Calculated properties

Compound  Symmetry  Case  Method  Remark  Result
hydroxyl-terminated β-Ga$_2$O$_3$(010), 5.8 terminal OH and 5.8 bridging OH per nm²  -  reaction O-H* + Sn(OMe)4 → O-Sn(OMe)3* + MeOH (first ligand exchange), 1.37 nm² cell  r2SCAN+rVV10  -  TS distance between the H and O atoms that become bonded 1.18 Å; TS distance between the Sn and O atoms that become bonded 2.13 Å; transition-state interatomic distance of the O–H bond broken in the reaction 1.25 Å; transition-state interatomic distance of the Sn–O bond broken in the reaction 2.17 Å; lower bound on ν$_{imag}$ at the transition state 301 1/cm
cubic ruthenium monosilicide (RuSi)  Pm$\bar{3}$m, no. 221  Ga replacing Ru, rich limits set by the pure elements or spontaneous vacancies, ignoring other compounds  RPBE on r2SCAN geometries  not checked against measurements; may not be converged with the cell's size  dissolution energy of Ga from bulk Ga (Ru-rich) 3.08 eV; dissolution energy of Ga from bulk Ga (Si-rich) 2.61 eV